According to r2SCAN, triclinic CaZr5C3 (P1) (remark: the magnetic order is undecided) has a largest local moment of 0.12 μ_B, a saturation magnetization of 0.01 T and an unsigned degree of spin polarisation at EF of 0.00 %.
At the r2SCAN+U level, hexagonal SrLa2MnO6 (P6_3/mmc) shows a largest local moment of 2.58 μ_B, a saturation magnetization of 0.00 T and a lowest energy among non-FM spin configurations, referenced to FM of -4 meV per magnetic atom.
At the r2SCAN+rVV10 level, monoclinic Cr2GeTe3 (P2_1/m) (remark: the magnetic order is undecided) shows a largest local moment of 3.50 μ_B, a saturation magnetization of 0.50 T, an unsigned degree of spin polarisation at EF of 83 % and a lowest energy among non-FM spin configurations, referenced to FM of 0.0 meV per magnetic atom.
At the r2SCAN level, tetragonal CaMn4C3 (P4/mmm) (remark: the magnetic order is undecided) shows a largest local moment of 1.92 μ_B, a saturation magnetization of 1.03 T, an unsigned degree of spin polarisation at EF of 12 % and a lowest energy among non-FM spin configurations, referenced to FM of 2 meV per magnetic atom.